With RPBE//rev-vdW-DF2, we obtain for CO2 adsorbed on Al/Cu-terminated η2-CuAl (001) (b < c < a axis convention) (remark: the same calculation in rev-vdW-DF2 missed its lab check on binding energies) a G_ads (harmonic), 10 Pa, 200 °C of 0.43 eV, a G_ads (harmonic), 10 Pa, 300 °C of 0.68 eV and a G_ads (harmonic), 10 Pa, 400 °C of 0.93 eV. With RPBE//rev-vdW-DF2, we obtain for the reaction Ti(CH3CH(CH3)O)3* → Ti(CH3CH(CH3)O)2* + CH3CH(CH3)O* on Si/Ti-terminated C54-TiSi2(131) (axes a < b < c) (remark: the barrier may be too low, as DFT didn't follow the whole path) an activation energy (Ea) relative to the adsorbed reactant state of 1.44 eV. Calculations on Zr_Hf-Ta_Hf in baddeleyite-type HfO2 (charge -1, spin 1, about C1 symmetry, nucleus: Hf with 7 O at 2.04 to 2.26 Å, 3.4 Å from the atom with the most spin) with DD-PBE0 on HSE06 geometries yield a Voronoi atomic spin population ρ of 0.017 electrons. With ωB97X-D3(BJ), we obtain for the saddle point for the gas-phase Mo(CH2CHCH2)4 + HI → Mo(CH2CHCH2)3I + CH3CHCH2 protonolysis reaction (singlet path, step 1 of 2) an unsigned imaginary frequency νi of 839 cm⁻¹ and a net charge of the first reactant fragment from Hirshfeld population analysis of 0.41 e. Calculations on the point defect Ru_Sn in rutile SnO2 (charge 0, spin 1, about D2h symmetry, nucleus: O with 1 Ru at 1.99 Å and 2 Sn at 2.10 Å, 1.99 Å from the atom with the most spin, mean of 2 alike) with HSE yield a ¹⁷O hyperfine coupling (Axx + Ayy + Azz)/3 of -0.86 MHz, a uniaxial hyperfine constant b of the oxygen-17 nucleus (A∥ = a + 2b) of -4.85 MHz, a ¹⁷O quadrupole coupling constant of 6.48 MHz, a quadrupolar asymmetry parameter ηQ of 0.33, a Voronoi atomic spin population ρ of 0.088 electrons and a site-projected net spin of s character (PAW sphere) of 0.001 electrons. With r2SCAN+rVV10, we obtain for the band of the C-H stretch of CH bonded to two C and N (2 modes per cell) at the reacting site after the step SiH3(NiPr2) → SiH3* + NiPr2* on bare molybdenum (110) substrate (1.1 nm² cell) (remark: not checked against measurements; the product may have lower forms) an IR band intensity per simulation cell (electric field along the surface normal) of 91 km/mol. Calculations on the aqueous conversion of [Mo(H3SiO4)(OH)3(H2O)] (trigonal bipyramidal, triplet, ligand bound by 1 O, protonated at O ×3) to [Mo(H3SiO4)(OH)3(H2O)2] (octahedral, triplet, ligand bound by 1 O, protonated at O ×3) (balanced by liquid water; ligand, in any protonation state: silicate) with ωB97M-V/SMD//B3LYP-D4 with 12 explicit outer waters and a learned potential's vibrations (remark: not checked against measurements; unsure by about 10 kJ/mol) yield a standard-state Gibbs free energy change (25 °C) of 8.0 kJ/mol. Calculations on As-doped Si3Ge (P-4m2, 1.04% of Si sites substituted, 3.8×10²⁰ cm⁻³) (ordered alloy, periodic array of neutral dopants, site beside 2 Si and 2 Ge, at the undoped r2SCAN lattice, site symmetry mm2, no spin-orbit coupling) with r²SCAN (remark: not checked against measurements; another form is close in energy, and other methods may prefer it) yield a VBM shift upon doping, with host-core alignment of -0.025 eV, a retained spectral weight at the valence band maximum (VBM) of 99 %, an As contribution to the valence band maximum of 0.7 %, an energy shift of the bottom of the conduction band on doping, with the cores of the host atoms lined up of -0.028 eV, a CBM spectral weight of 99 % and an atom-projected weight of As at the conduction band edge EC of 1.1 %. Calculations on an O atom (bonded to 4 Zn; 3.97 Å from the defect) at interstitial H (charge -1; as a hydroxyl; nearest metals Zn at 2.4 Å, Zn at 2.4 Å, Zn at 2.4 Å, Zn at 2.6 Å and Zn at 2.7 Å) in amorphous In-Zn oxide (In:Zn = 1:5) with HSE06 on r2SCAN geometries (remark: such values missed their lab check; a learned potential made the glass; metals trap two of the electrons, and in HSE06 such forms are almost never as stable as charge +1; includes a lasting rearrangement of the glass) yield an electric quadrupole coupling constant C_Q of the O-17 nucleus of 1.19 MHz. Calculations on the point defect As_Al in wurtzite AlN (net spin 1 μB at charge -1 and 0 μB at charge -2) with HISS (remark: one charge is never the lowest (negative U)) yield a configuration-coordinate difference ΔQ between the q = -1 and q = -2 equilibrium geometries of 1.85 amu^½ Å and a largest shift in atomic position between the relaxed -1 and -2 charge states of 0.23 angstrom. With r²SCAN, we obtain for an O atom (bonded to 3 In; 2.69 Å from the defect) at an O vacancy holding one H (charge +1; as H on metal; the missing O was bonded to 2 In and 2 Ga; nearest metals Ga at 2.0 Å, In at 2.0 Å, In at 2.2 Å, Ga at 2.5 Å and Ga at 3.7 Å) in amorphous indium-gallium oxide (2:1 In:Ga) (remark: such values missed their lab check; a learned potential made the glass) an electric quadrupole coupling constant C_Q of the O-17 nucleus of 4.92 MHz and a ηQ of 0.26. Calculations on an extra Ge atom in amorphous SiOₓ with x = 1.5 (charge +2, mean over cells' lowest sites) with r²SCAN (remark: the glass is a bond-switching model) yield a total spin moment of the cell of 0.0 μ_B.